Co2SnZr2, film with its surfaces parallel to the (100) planes, about 11 Å thick (on the ordered crystal's own axes), with Mn for the outermost Co
functional: HSE
DOS within ~0.2 eV of EF: 0.390 states/eV per atom
spin polarization around the Fermi energy: 38.31 %
maximum spin magnetic moment on a single atom: 4.315 Bohr magnetons

fcc Ag(311), 4.9 Å film
functional: TM
DOS within ~0.2 eV of EF: 0.275 states/eV per atom

In2Te(100) [No. 63], 8.7 Å film
functional: HSE12s
DOS within ~0.2 eV of EF: 0.293 states/eV per atom

La2WMoC3 [Cm], (010) surface, 3.4 Å film
functional: HSE
DOS within ~0.2 eV of EF: 0.467 states/eV per atom

PtV2(101) [No. 139], 12.9 Å film
functional: r²SCAN
DOS within ~0.2 eV of EF: 0.945 states/eV per atom

BaCu2Mg(10-10) [No. 194], 7.8 Å film
functional: SOGGA
remark: doubtful
DOS within ~0.2 eV of EF: 0.503 states/eV per atom

FeRuSi(100) [No. 63], 3.8 Å film
functional: LDA
remark: doubtful
DOS within ~0.2 eV of EF: 1.366 states/eV per atom

Pt3Pd7 [C2/m]
functional: MS-PBEl
DOS within ~0.2 eV of EF: 1.798 states/eV per atom

NbPd8(100) [No. 139], 4.1 Å film
functional: HSE
DOS within ~0.2 eV of EF: 0.539 states/eV per atom

NbRu4Ti3(110) [No. 123], 6.5 Å film
functional: r2SCAN+rVV10
DOS within ~0.2 eV of EF: 0.713 states/eV per atom

BaGe3Zn [No. 107]
functional: r²SCAN
DOS within ~0.2 eV of EF: 0.296 states/eV per atom

BiNiTe(100) [No. 31], 11.9 Å film
functional: rVV10
DOS within ~0.2 eV of EF: 0.634 states/eV per atom

YPd2Si [P63/mmc], (10-10) surface, 11.0 Å film
functional: HISS
remark: doubtful
DOS within ~0.2 eV of EF: 0.391 states/eV per atom

NiSe, film with its surfaces parallel to the (0001) planes, about 8 Å thick
functional: TM
DOS within ~0.2 eV of EF: 0.801 states/eV per atom

HfZrSn [P4/nmm], (100) surface, 10.2 Å film
functional: GGA-PBEsol
DOS within ~0.2 eV of EF: 1.194 states/eV per atom

Ag3Au8In2(110) [No. 65], 14.0 Å film
functional: AM05
remark: doubtful
DOS within ~0.2 eV of EF: 0.301 states/eV per atom